Computed values

Task: estimate the LAK result for AsCd (Fm-3m) (remark: doubtful: it includes the strain energy of another functional's geometry).
Answer: relative energy vs. the Pbca polymorph 330.1 meV per atom

Q: What does GFN1-xTB (tight binding) give for rutile titanium dioxide (P4<sub>2</sub>/mnm)?
A: The relative energy vs. the Pbca polymorph is 2.89 meV per atom.

Q: What does DFT (LDA) give for HfO2 (Pca21) (remark: doubtful: it includes the strain energy of another functional's geometry)?
A: The relative energy vs. the Pbca polymorph is 7.66 meV per atom.

Q: What does r²SCAN+rVV10 give for PdS<sub>2</sub> (palladium disulfide) (P-3m1) (remark: doubtful: it includes the strain energy of another functional's geometry)?
A: The relative energy vs. the Pbca polymorph is 100.3 meV per atom.

Q: What does DFT-r2SCAN give for CdSb (cadmium antimonide) (F-43m) (remark: doubtful: it includes the strain energy of another functional's geometry)?
A: The relative energy vs. the Pbca polymorph is 252.6 meV per atom.

Q: What does DFT-PBE give for ReO3-type tungsten trioxide?
A: The relative energy vs. the Pbca polymorph is 30.21 meV per atom.

Task: estimate the SevenNet-0 (machine-learned potential) result for In<sub>2</sub>O<sub>3</sub> (indium oxide) (Pnma).
Answer: relative energy vs. the Pbca polymorph 168.2 meV per atom